Computed values

TiVMo₂N₄ [P6̄m2], C-on-N substitution (next to 3 Mo and 3 V), 1 of 16 replaced / GGA-PBEsol / average DOS within approximately ±0.4 eV of the Fermi level 0.397 states/eV per atom